Q: What does optB88-vdW//rev-vdW-DF2 give for the reaction OH* → H* + O* on Ni/Si-terminated NiSi(111) precovered with 13.0 O per nm² (A = 1.16 nm²) (remark: the same calculation in rev-vdW-DF2 missed its lab check on clean surfaces' barriers; the surface itself rearranges; the layer rearranges into a lower form than its reference; an adsorbed state may be short-lived; the layer has a lower arrangement that the search missed; may include a further rebuilding of the surface)?
A: The ETS − E(separately adsorbed products) is 1.22 eV.

Task: estimate the rev-vdW-DF2 result for *HCHO → *CH2 + *O on C2H5*-precovered Ru(0001), 5.9 C2H5* nm⁻² (A = 1.02 nm²) (remark: this method missed its lab check on clean surfaces' barriers; the layer rearranges into a higher form than its reference, and a lower one may exist).
Answer: ETS − E(separately adsorbed products) 1.98 eV

Task: estimate the RPBE//rev-vdW-DF2 result for the reaction CH3OH* → CH3O* + H* on Ir(211) precovered with 12.8 F per nm² (1.09 nm² cell) (remark: the layer rearranges into a higher form than its reference, and a lower one may exist; the barrier may be far too high, as the path may not begin at the reactant's lowest pose).
Answer: ETS − E(separately adsorbed products) 0.60 eV

Task: estimate the RPBE//rev-vdW-DF2 result for the elementary step CH3OH* → CH3* + OH* over Mo(110) at an (EtCp) precoverage of 2.3 per nm² (A = 1.75 nm²).
Answer: ETS − E(separately adsorbed products) 2.42 eV and ETS relative to the gas-phase reactant 1.62 eV